Calculated properties

Q: What does rev-vdW-DF2 give for Ru(PhEt)(chd) adsorbed on Ru(10-15) precovered with 11.8 H per nm² (1.69 nm² cell, PhEt: ethylbenzene, chd: 1,3-cyclohexadiene) (remark: an adsorbate's ring lies on the surface, and has nearly left its metal)?
A: The minimum Ru-Ru bond length between adsorbate and surface is 2.55 Å, the shortest adsorbate-to-substrate C–Ru bond distance is 2.15 Å, the longest carbon-carbon bond length in the adsorbate is 1.53 Å, the max. Ru-C bond length (adsorbate) is 2.53 Å and the d_Ru–H of the adsorbed species is 1.95 Å.

Task: estimate the DD-r2SCAN result for Re at the Ti position in rutile (TiO2) (net spin moment: 1 μB for charge +2, 2 μB for charge +1, metastable defect configuration for charge +1) (remark: depends on the cell's size; such values missed their lab check).
Answer: vertical transition energy for radiative electron capture, initial charge state +2 0.46 eV and E_opt (vertical), electron photoionization to the conduction band from charge +1 2.12 eV

Task: estimate the DD-r2SCAN result for the B-Mg pair (B_Si–Mg_Si) in beta-Si3N4 (most stable geometry for each charge state) (remark: not checked against measurements).
Answer: ΔV_rel (q = -2, EF = EV) 3.2 Å^3 and relaxation volume of the defect with charge -2, electron chemical potential at the CBM -1.4 Å^3

Task: estimate the G₀W₀@r2SCAN + r2SCAN relaxation energies result for Ir on Si's site in Si2CN4 (space group Aea2) (remark: spin-orbit coupling matters here, and is left out; less sure for a partly filled d or f shell; a charge may not be stable; the carriers may be the host's own; the host's gap may be too narrow; not converged with the cell's size; not checked against measurements).
Answer: (2+/+) CTL above the VBM 0.45 eV